DFT (r2SCAN) run on Ti2NbC (C2/m) finished: average Bader volume of Ti = 10.3 Å^3, average Bader volume of Nb = 23.8 Å^3, average Bader volume of C = 12.7 Å^3
r²SCAN+rVV10 run on Ba6AuN (P-31m) finished: abs(C_Q) for N = 0.091 MHz, highest N NQR frequency = 0.068 MHz
DFT (r2SCAN) run on LaCoIrP2 (I-4m2) finished: nearest-neighbour Co–P distance = 2.29 angstrom, nearest-neighbour Ir–P distance = 2.29 angstrom, nearest-neighbour La–P distance = 3.17 angstrom
DFT (r2SCAN) run on ordered Ta0.25Nb0.75W (Pmmm) finished: electron occupation of the 5d subshell per tantalum atom = 4.0, centre of gravity of the occupied Ta 5d states with respect to the Fermi energy = -2.12 eV, electron occupation of the 4d subshell per niobium atom = 4.3, centre of gravity of the occupied Nb 4d states with respect to the Fermi energy = -2.11 eV, electron occupation of the 5d subshell per tungsten atom = 4.9, centre of gravity of the occupied W 5d states with respect to the Fermi energy = -1.98 eV